Simulation summary

formula & system & functional & remark & result \\
\hline
gadolinium- and gallium-doped Pca2_1 Hf₀.₅Zr₀.₅O₂ with the two dopants on 6.25% and 6.25% of the cation sites respectively and 3.12% of the O sites vacant for charge compensation & fully relaxed (zero stress), one Hf₁₄Zr₁₄Gd₂Ga₂O₆₂ SQS realization, single ferroelectric domain, Voigt axes 1 ∥ long lattice vector and 3 ∥ P counted from fluorite & r²SCAN+rVV10 & not checked against measurements & elastic stiffness constant C11 349 GPa; elastic stiffness constant C22 386 GPa; elastic stiffness constant C33 380 GPa; elastic stiffness constant C23 132 GPa; elastic stiffness constant C13 118 GPa; elastic stiffness constant C12 143 GPa \\
dried a-SiO₂ slab with a free OH coverage of 1.4 nm⁻² and strained Si exposed at the surface & surface O atom (bonded to Si, and to Si of the adsorbate; level with the adsorbate-free surface's top heavy atom) beside reacted SiHCl3 (split into Cl3Si (on O) and H (on Si)), coverage = 0.69/nm2 & PBEsol ΔSCF on r²SCAN+rVV10 geometries & its lab check passed, but had no case like this; one small patch, and a learned potential made the glass; the surface is metastable, as it has a lower form; other products may be lower & O 1s XPS binding energy referred to the vacuum level of the surface before adsorption and calibrated to a single measured peak 538.09 eV; oxygen 1s core-electron binding energy shift (ΔCEBE) from the same level in the substrate -0.09 eV \\
m-hafnium dioxide & potassium interstitial migration, path: the lowest for long-range travel along one line, charge +1 & PBEsol & a rival form or path lies close; not checked against measurements & lowest principal value of the elastic dipole difference, saddle point minus orientation-averaged ground state (positive = expansive) -1.2 eV; intermediate principal value of the saddle-point elastic dipole tensor relative to the orientation-averaged ground state (positive = expansive) 14.7 eV; ΔP_max, largest principal elastic dipole of the transition state after subtracting the orientation-averaged ground-state dipole (positive for dilatation of the crystal) 17.0 eV \\
reaction SiHClI(g) + e⁻ → SiHCl⁺(g) + I⁻(g) + e⁻ & - & B2GP-PLYP-D3(BJ)//ωB97X-D3(BJ) & not checked against measurements & thermodynamic threshold energy at 0 K 8.06 eV \\
Rh(PF₃) on Si-terminated RhSi(011) (MnP prototype, axes b < a < c) & - & optB88-vdW//rev-vdW-DF2 & the same calculation in rev-vdW-DF2 missed its lab check & formation energy referenced to solid Rh and gas-phase HF, PH₃ and H₂ -2.75 eV \\
non-crystalline In-Zn oxide of metal composition In:Zn = 1:3 & Zn atom (bonded to 4 O; 2.97 Å from the defect) at an O vacancy holding two H (charge 0; as two H on metals; the missing O was bonded to 3 In and 1 Zn; nearest metals In at 2.1 Å, Zn at 2.1 Å, In at 2.2 Å, In at 2.6 Å and Zn at 2.9 Å) & HSE06 on r²SCAN geometries & such values missed their lab check; a learned potential made the glass & ⁶⁷Zn NMR quadrupolar coupling parameter C_Q 13.9 MHz \\
p(2×2)-O/Ir(111) (0.25 ML, fcc hollow) & F atom (bonded to Ir of the surface; F-surface Ir 1.94 Å) of reacted NF3 (split into NO (with O from the slab, with no bond to the surface) and 3 × F (on Ir)), coverage = 0.98/nm2 & PBEsol ΔSCF on r²SCAN+rVV10 geometries & its lab check passed, but had no case like this; other products may be lower & F 1s core-electron binding energy (CEBE) from EF on a scale anchored to one measured line 682.03 eV \\
O-covered TiN(111) (1 ML O in the sites the next N layer would occupy), 1/3 of the O carrying H & reaction O-H* + HfCp2Me2 → O-Hf(C5H5)Me2* + CpH (HfCp2Me2 = bis(cyclopentadienyl)dimethylhafnium), lateral cell area: 0.93 nm² & RPBE//r²SCAN+rVV10 & r2SCAN+rVV10 missed its lab check on barriers; a lower path may exist; a structure isn't fully relaxed; crowded by its periodic images; the path was followed in a higher electronic state; the saddle may be that of another motion & activation barrier relative to the adsorbed state 1.95 eV; energy of the transition state with respect to the separated reactants 2.22 eV \\
monoclinic (P21/c) ZrO2 & clamped to the polar phase's (001) plane at +1% biaxial strain, in its own lowest orientation & RPA@r²SCAN on r²SCAN+rVV10 geometries & not checked against measurements & total energy relative to the ferroelectric orthorhombic (Pca2_1) film -39.3 meV per formula unit \\
β-Si3N4(0001) with 6.0 NH2 and 6.0 NH per nm² & band of the antisymmetric Si-C stretch of CH3 bonded to Si (mixed with the rock of CH3 bonded to Si; one mode per cell) at the reacting site after the step N-H* + SiMe3Cl → N-SiMe3* + HCl, 1.5 nm² cell & PBEsol & the product may have lower forms & d_avg of the bonds involved in the stretching mode 1.878 angstrom \\
non-crystalline In-Ga oxide of metal composition In:Ga = 1:5 & In atom (bonded to 6 O; 3.26 Å from the defect) at interstitial H (charge -1; as H on metal; nearest metals Ga at 1.7 Å, Ga at 1.8 Å, Ga at 2.3 Å, Ga at 2.8 Å and In at 3.3 Å) & r2SCAN & such values missed their lab check, which had only other elements; a learned potential made the glass; usually not the lowest form at this charge & C_Q(¹¹⁵In) -243 MHz; quadrupole asymmetry parameter η 0.23 \\
a single Co adatom on one layer of pseudomorphic Ni on Ru(0001) & - & PBEsol & not checked against measurements; it's partly embedded in the top layer; the added element's arrangement is assumed & activation energy for adatom hopping along the easiest direction 0.374 eV; exchange diffusion barrier with a surface atom 0.422 eV \\
product complex of the gas-phase ligand exchange Pt(acac)2 + BH3 → PtH(acac) + BH2OC(CH3)(CHC(CH3)(O)) & singlet; acac: acetylacetonate & PW6B95-D3(BJ)//ωB97X-D3(BJ) & not checked against measurements; a run didn't converge & enthalpy relative to the separated reactants at 298 K -159.2 kJ/mol \\
single Rh atom on freestanding 1T-PtS₂ monolayer with one S vacancy in the top S layer & - & rev-vdW-DF2 on r²SCAN+rVV10 geometries & the same calculation in r2SCAN+rVV10 missed its lab check & adsorption energy at the most stable site, relative to the isolated atom (positive = bound) 4.77 eV; relative energy of the permeation transition state (reference: isolated atom) -2.40 eV; energy at the global minimum site vs. adatom on the pristine sheet -1.40 eV; energy difference between the penetration transition state and an adatom on the pristine sheet, positive if the transition state is higher 0.98 eV \\
silicon (100) surface in the 2×1 reconstruction with one fluorine atom at each end of every dimer & etch step (*Si)2(*SiF)SiF + HF(g) → (*Si)(*SiF)SiF2 + *SiH (HF breaking the Si-Si back bond; doped with P; P in place of a subsurface Si, two bonds from the site), periodic slab with a lateral area of 1.18 nm² & rev-vdW-DF2//r²SCAN+rVV10 & r2SCAN+rVV10 missed its lab check on barriers; a state is metallic, and so sensitive to the k-mesh; for very heavy doping, and the dopant's effect is uncertain by about 0.1 eV & Ea (from the adsorbed state) 1.57 eV; energy of the transition state with respect to the infinitely separated reactants 1.18 eV; Ea,rev 1.69 eV \\
amorphous SrTiO3 & reaction Ti-O + H2O → Ti-OH + H-O of one molecule with one Ti-O bond, at one 1.83 Å bond picked as typical, with the attacked Ti bonded to 5 O, and the leaving O to 2 Ti and 2 Sr at angles of 90°, 94° and 129° to the bond, with the molecule beside it, before it reacts & r²SCAN+rVV10 & a learned potential made the glass; other bonds change too & Ti–O distance for the scissile bond (attacked to departing atom) 1.88 angstrom; interatomic distance from the attacked Ti center to the O of the reacting molecule 3.24 angstrom; r(O_mol···H_transferred) 0.99 angstrom; internuclear distance r from the migrating H to the leaving-group O 3.36 angstrom \\